compound & system & method & remark & result \\
\hline
amorphous SiO2 with a surface F coverage of 4.1 nm⁻² & etch step (*O)SiF3 + ClF3(g) → *OClF2 + SiF4(g) (ClF3 breaking the last Si-O back bond; once the site has reacted with 1 HF), Si center with bond distances of 1.56, 1.57 and 1.57 Å to F and 1.61 Å to O before reaction, 1.61 Å bond cleaved, 1.45 nm² simulation cell & r²SCAN+rVV10 & one patch of a glass that a learned potential made; one site of one small amorphous model; the surface is metastable, as it has a lower form; charges from the smooth valence density & partial charge (Bader) on the reacting oxygen at the transition state -1.37 e; partial charge (Bader) on the reacting silicon at the transition state 3.30 e; partial charge (Bader) on the reacting chlorine at the transition state 1.28 e; partial charge (Bader) on the reacting fluorine at the transition state -0.78 e \\
chlorinated α-Al2O3(0001), with 5.1 terminal Cl and 5.1 bridging OH per nm² & etch step *AlCl + *OH + HF(g) + HF(g) → *AlCl-F + HF(g) + H2O(g) (HF turning OH into H2O, with a second HF as the proton's relay), 1.37 nm² cell & r²SCAN+rVV10 & charges from the smooth valence density & partial charge (Bader) on the reacting oxygen at the transition state -1.48 e \\
amorphous HfO2 surface bearing 6.7 OH groups per nm² & reaction O-[C6H11]* + MoCl5 → O-MoCl4* + [C6H11]Cl at a full inhibitor layer of 3-hexyne (bound by hexyne + H* → C6H11*; 2.5 per nm²), supercell area of 1.19 nm² & r²SCAN+rVV10 & an unconfirmed saddle; one patch of a glass that a learned potential made & Bader net atomic charge of the reacting O at the saddle point -1.06 e; Bader net atomic charge of the reacting C at the saddle point -0.36 e; Bader net atomic charge of the reacting Mo at the saddle point 2.26 e; Bader net atomic charge of the reacting Cl at the saddle point -0.53 e \\
amorphous TiO2 surface bearing 4.1 OH groups per nm² & reaction Ru(tmm)(CO)3 → Ru(tmm)(CO)2* + CO (Ru(tmm)(CO)3 = tricarbonyl(trimethylenemethane)ruthenium) at a full inhibitor layer of acetylacetone (enol) (bound by Hacac + OH* → C5H7O2* + H2O; 2.0 per nm²), supercell area of 1.46 nm² & r²SCAN+rVV10 & an unconfirmed saddle; one patch of a glass that a learned potential made & Bader net atomic charge of the reacting O at the saddle point -1.17 e; Bader net atomic charge of the reacting Ru at the saddle point 0.90 e; Bader net atomic charge of the reacting C at the saddle point 1.15 e \\